Q: What does r2SCAN give for pyrochlore Pb$_2$Sb$_2$O$_7$?
A: The bulk modulus B is 156 GPa.

Q: What does r2SCAN give for Ti$_2$Pd$_4$In$_3$ in C2/m?
A: The bulk modulus B is 118 GPa.